Crystal, Symmetry, Case, Theory, Remark, Result
Y3Ag4InS8, C2/m, "Co_Ag (site 1 of 3), 1/8 substitution", SevenNet-0 (machine-learned potential), -, substitution energy 2.31 eV
Cs2TlSb, Imm2, "(1 0 0)-oriented surface, film 9.2 angstroms in thickness", hybrid DFT (HSE06), -, calculated band gap 1.18 eV
ScSe, P-6m2, "I substituting for Se, 1 in 18", DFT (PBEsol), -, density of states within about 0.4 eV of the Fermi level 0.975 states/eV per atom
barium tungstate (BaWO4), C2/c, "Co_W, 1/4 substitution", hybrid DFT (HSE06), -, substitution energy 9.53 eV
Co3PtAl4, P4/mmm, -, DFT (PBEsol), -, density of states within about 0.4 eV of the Fermi level 0.483 states/eV per atom
Sr2AgBi, Fm-3m, "(1 1 0)-oriented surface, film 5.6 angstroms in thickness", DFT (PBEsol), doubtful, work function 2.95 eV
Pt2CuAl, P4/mmm, "Si_Al, 1/8 substitution", r2SCAN+SOC, -, density of states within about 0.4 eV of the Fermi level 0.213 states/eV per atom
HfNi2Ga, Fm-3m, "(110) surface, 8.5 Å film", AM05, doubtful: it includes the strain energy of another functional's geometry, surface energy 2.06 J/m2
ordered Cd0.75Zn0.25S0.25Te0.75, Amm2, "V_Te^0 (next to 3 Cd and 1 Zn), simulation box of 32 atoms", hybrid DFT (HSE06), -, mean outward shift of the defect site's first shell of neighbours -0.307 Å; largest shift of a host atom 0.835 Å
SrAu4Sb, F-43m, "V_Sb^0, simulation box of 24 atoms", DFT (r2SCAN), -, density of states within about 0.4 eV of the Fermi level 0.343 states/eV per atom
Ga2Al4N5P, P3m1, -, hybrid DFT (HSE06), -, density of states within about 0.4 eV of the Fermi level 0.030 states/eV per atom
Y2ZnAl, P4/mmm, "V_Y^0, vs. pure elements, 32 atoms/cell", vdW-DF2, doubtful: it includes the strain energy of another functional's geometry, formation energy 1.44 eV
SrMgIrO6, P312, "V_O^0, vs. pure elements, 27 atoms/cell", hybrid DFT (HSE06), doubtful: it includes the strain energy of another functional's geometry, formation energy -0.32 eV
Y4SnBi2, I-42d, -, hybrid DFT (HSE06), -, density of states within about 0.4 eV of the Fermi level 0.802 states/eV per atom
Ag3CdBi8S15, P1, mid pair, DFT (r2SCAN), -, shortest distance between the two Cd atoms 4.666 Å
Be17Hf2, R-3m, "Ta substituting for Hf, 1 in 4", DFT (PBEsol), -, density of states within about 0.4 eV of the Fermi level 0.160 states/eV per atom